Computed values

Zr2SnSe6 (space group P-31m) was studied in rev-vdW-DF2, where its elastic constant C44 equals 9.46 GPa and its Poisson's ratio (Hill average) equals 0.270. LaCo12B6 (space group R-3m, No. 166) was studied in SevenNet-0 (machine-learned potential), where its elastic constant C44 equals 79.36 GPa, its Poisson's ratio (Hill average) equals 0.325, its longitudinal speed of sound in a polycrystal equals 6.222 km/s, its transverse speed of sound in a polycrystal equals 3.168 km/s and its elastic Debye temperature equals 488.3 K. SiGe (space group I-4, No. 82) (at the lattice parameters of SiSn) was studied in GFN1-xTB (tight binding), where its elastic constant C44 equals 28.59 GPa, its Poisson's ratio (Hill average) equals 0.244, its longitudinal speed of sound in a polycrystal equals 5.165 km/s, its transverse speed of sound in a polycrystal equals 3.006 km/s and its elastic Debye temperature equals 331.9 K. SrAgSn (space group P-6m2) was studied in MACE-MPA-0 (machine-learned potential), where its elastic constant C44 equals 24.60 GPa, its Poisson's ratio (Hill average) equals 0.227, its longitudinal speed of sound in a polycrystal equals 3.356 km/s, its transverse speed of sound in a polycrystal equals 1.996 km/s and its elastic Debye temperature equals 217.0 K. L12 Ni3Ge was studied in HSE06, where its elastic constant C44 equals 115.3 GPa, its Poisson's ratio (Hill average) equals 0.312, its longitudinal speed of sound in a polycrystal equals 5.950 km/s, its transverse speed of sound in a polycrystal equals 3.113 km/s and its elastic Debye temperature equals 466.3 K. Measurements on it find a C44 of 103 GPa (L12). MnIr2Sn4 (space group R-3m, No. 166) was studied in MACE-MPA-0 (machine-learned potential) (remark: not the ground state), where its elastic constant C44 equals 23.97 GPa, its Poisson's ratio (Hill average) equals 0.409, its longitudinal speed of sound in a polycrystal equals 3.386 km/s, its transverse speed of sound in a polycrystal equals 1.331 km/s and its elastic Debye temperature equals 165.8 K. Within PET-OMAD-S (machine-learned potential), MgCdZn2S4 (space group I-42m) is found to have an elastic constant C44 of 32.15 GPa, a Poisson's ratio (Hill average) of 0.340, a longitudinal speed of sound in a polycrystal of 5.035 km/s, a transverse speed of sound in a polycrystal of 2.478 km/s and an elastic Debye temperature of 298.8 K. Within PET-OMat-S (machine-learned potential), TaTiCoIn (space group P4mm, No. 99) is found to have an elastic constant C44 of 63.81 GPa, a Poisson's ratio (Hill average) of 0.309, a longitudinal speed of sound in a polycrystal of 4.559 km/s, a transverse speed of sound in a polycrystal of 2.397 km/s and an elastic Debye temperature of 313.1 K. Within GFN1-xTB (tight binding), GaAl3P3As (space group P3m1, No. 156) is found to have an elastic constant C44 of 28.34 GPa, a Poisson's ratio (Hill average) of 0.281, a Vickers hardness (empirical estimate) of 5.328 GPa, a longitudinal speed of sound in a polycrystal of 6.165 km/s, a transverse speed of sound in a polycrystal of 3.402 km/s and an elastic Debye temperature of 404.7 K. Within PBEsol, Sr2LiAl7 (space group P-4m2, No. 115) is found to have an elastic constant C44 of 38.66 GPa, a Poisson's ratio (Hill average) of 0.225, a longitudinal speed of sound in a polycrystal of 5.917 km/s, a transverse speed of sound in a polycrystal of 3.526 km/s and an elastic Debye temperature of 415.0 K. Within PET-OMat-S (machine-learned potential), Ta2Ge (space group I4/mmm, No. 139) (at the lattice parameters of Ta2Sn) is found to have an elastic constant C44 of 55.65 GPa, a Poisson's ratio (Hill average) of 0.278, a longitudinal speed of sound in a polycrystal of 3.889 km/s, a transverse speed of sound in a polycrystal of 2.158 km/s and an elastic Debye temperature of 267.0 K. Within MACE-MPA-0 (machine-learned potential), Ru3Ir2Cu2 (space group R-3m, No. 166) is found to have an elastic constant C44 of 95.35 GPa, a Poisson's ratio (Hill average) of 0.285, a longitudinal speed of sound in a polycrystal of 5.441 km/s, a transverse speed of sound in a polycrystal of 2.986 km/s and an elastic Debye temperature of 413.9 K. Within PET-OMat-S (machine-learned potential), Ta2Co3Al (space group P4/mmm, No. 123) is found to have an elastic constant C44 of 85.18 GPa, a Poisson's ratio (Hill average) of 0.350, a longitudinal speed of sound in a polycrystal of 4.899 km/s, a transverse speed of sound in a polycrystal of 2.355 km/s and an elastic Debye temperature of 332.6 K. InGaAl2Sb4 (space group R3m, No. 160) was studied in PBEsol, where its elastic constant C44 equals 23.61 GPa, its Poisson's ratio (Hill average) equals 0.277, its Vickers hardness (empirical estimate) equals 3.945 GPa, its longitudinal speed of sound in a polycrystal equals 4.136 km/s, its transverse speed of sound in a polycrystal equals 2.298 km/s and its elastic Debye temperature equals 244.0 K. Sc4FeAl3 (space group P4/mmm, No. 123) was studied in PET-OMat-S (machine-learned potential), where its elastic constant C44 equals 71.86 GPa, its Poisson's ratio (Hill average) equals 0.255, its longitudinal speed of sound in a polycrystal equals 6.422 km/s, its transverse speed of sound in a polycrystal equals 3.681 km/s and its elastic Debye temperature equals 461.4 K. Within PET-OMat-S (machine-learned potential), CGe11Si2 (space group R3m, No. 160) is found to have an elastic constant C44 of 41.90 GPa, a Poisson's ratio (Hill average) of 0.219, a Vickers hardness (empirical estimate) of 6.845 GPa, a longitudinal speed of sound in a polycrystal of 5.150 km/s, a transverse speed of sound in a polycrystal of 3.089 km/s and an elastic Debye temperature of 365.1 K. Within EAM (force field), Co4PtCu (space group P-6) is found to have an elastic constant C44 of 63.44 GPa, a Poisson's ratio (Hill average) of 0.356, a longitudinal speed of sound in a polycrystal of 4.789 km/s, a transverse speed of sound in a polycrystal of 2.263 km/s and an elastic Debye temperature of 335.7 K. Within PET-MAD-S 1.6 (machine-learned potential), Cs2PbCl5Br (space group I4mm, No. 107) is found to have an elastic constant C44 of 8.50 GPa, a Poisson's ratio (Hill average) of 0.241, a longitudinal speed of sound in a polycrystal of 2.320 km/s, a transverse speed of sound in a polycrystal of 1.355 km/s and an elastic Debye temperature of 138.9 K. Within HSE06, Rb2SeCl6 (space group Fm-3m, No. 225) is found to have an elastic constant C44 of 7.40 GPa, a Poisson's ratio (Hill average) of 0.267, a longitudinal speed of sound in a polycrystal of 2.643 km/s, a transverse speed of sound in a polycrystal of 1.490 km/s and an elastic Debye temperature of 159.7 K. Gd2MnIr4As3 (space group P-4m2, No. 115) was studied in MACE-MPA-0 (machine-learned potential), where its elastic constant C44 equals 44.93 GPa, its Poisson's ratio (Hill average) equals 0.371, its longitudinal speed of sound in a polycrystal equals 4.062 km/s, its transverse speed of sound in a polycrystal equals 1.837 km/s and its elastic Debye temperature equals 235.5 K. CdHg3S3Te (space group R3m, No. 160) was studied in N12, where its elastic constant C44 equals 13.87 GPa, its Poisson's ratio (Hill average) equals 0.356, its longitudinal speed of sound in a polycrystal equals 3.183 km/s, its transverse speed of sound in a polycrystal equals 1.505 km/s and its elastic Debye temperature equals 166.4 K. YCrRh6 (space group P4/mmm, No. 123) was studied in MACE-MPA-0 (machine-learned potential), where its elastic constant C44 equals 96.82 GPa, its Poisson's ratio (Hill average) equals 0.299, its longitudinal speed of sound in a polycrystal equals 5.468 km/s, its transverse speed of sound in a polycrystal equals 2.927 km/s and its elastic Debye temperature equals 393.2 K. MnFe8Pt3Pd4 (space group P4mm, No. 99) (at the lattice parameters of MnFe8Co3Pd4) was studied in MACE-MPA-0 (machine-learned potential), where its elastic constant C44 equals 144.7 GPa, its Poisson's ratio (Hill average) equals 0.327, its longitudinal speed of sound in a polycrystal equals 5.329 km/s, its transverse speed of sound in a polycrystal equals 2.703 km/s and its elastic Debye temperature equals 385.1 K. Within PET-OMat-S (machine-learned potential), Fe5Sn4Si (space group P4/mmm, No. 123) is found to have an elastic constant C44 of 27.46 GPa, a Poisson's ratio (Hill average) of 0.351, a longitudinal speed of sound in a polycrystal of 4.244 km/s, a transverse speed of sound in a polycrystal of 2.036 km/s and an elastic Debye temperature of 279.1 K. La3PdNi2 (space group P4/mmm) was studied in MACE-MPA-0 (machine-learned potential), where its elastic constant C44 equals 3.99 GPa, its Poisson's ratio (Hill average) equals 0.426, its longitudinal speed of sound in a polycrystal equals 3.041 km/s, its transverse speed of sound in a polycrystal equals 1.092 km/s and its elastic Debye temperature equals 129.3 K. Ti4IrCo (space group P4/mmm, No. 123) was studied in SevenNet-0 (machine-learned potential), where its elastic constant C44 equals 47.05 GPa, its Poisson's ratio (Hill average) equals 0.388, its longitudinal speed of sound in a polycrystal equals 5.448 km/s, its transverse speed of sound in a polycrystal equals 2.327 km/s and its elastic Debye temperature equals 317.8 K. Within MACE-MPA-0 (machine-learned potential), Ba2Au3 (space group R-3m) is found to have an elastic constant C44 of 16.32 GPa, a Poisson's ratio (Hill average) of 0.318, a longitudinal speed of sound in a polycrystal of 2.392 km/s, a transverse speed of sound in a polycrystal of 1.236 km/s and an elastic Debye temperature of 127.8 K. Within r²SCAN, half-Heusler ThRhSb is found to have an elastic constant C44 of 37.21 GPa, a Poisson's ratio (Hill average) of 0.326, a longitudinal speed of sound in a polycrystal of 4.259 km/s, a transverse speed of sound in a polycrystal of 2.163 km/s and an elastic Debye temperature of 246.5 K. Within MACE-MPA-0 (machine-learned potential), Zr2Co2GeSb (space group I-42d, No. 122) is found to have an elastic constant C44 of 59.92 GPa, a Poisson's ratio (Hill average) of 0.304, a longitudinal speed of sound in a polycrystal of 5.603 km/s, a transverse speed of sound in a polycrystal of 2.972 km/s and an elastic Debye temperature of 377.9 K. Within MACE-MPA-0 (machine-learned potential), Li2ZnSnS4 (space group P-42c, No. 112) is found to have an elastic constant C44 of 31.26 GPa, a Poisson's ratio (Hill average) of 0.283, a longitudinal speed of sound in a polycrystal of 4.608 km/s, a transverse speed of sound in a polycrystal of 2.533 km/s and an elastic Debye temperature of 301.2 K. FeCo3Pd3 (space group R3m, No. 160) was studied in MACE-MPA-0 (machine-learned potential), where its elastic constant C44 equals 72.17 GPa, its Poisson's ratio (Hill average) equals 0.306, its longitudinal speed of sound in a polycrystal equals 5.246 km/s, its transverse speed of sound in a polycrystal equals 2.773 km/s and its elastic Debye temperature equals 389.3 K. Within GFN1-xTB (tight binding), Al7P4As3 (space group R3m) is found to have an elastic constant C44 of 28.30 GPa, a Poisson's ratio (Hill average) of 0.292, a Vickers hardness (empirical estimate) of 5.015 GPa, a longitudinal speed of sound in a polycrystal of 6.171 km/s, a transverse speed of sound in a polycrystal of 3.346 km/s and an elastic Debye temperature of 399.8 K.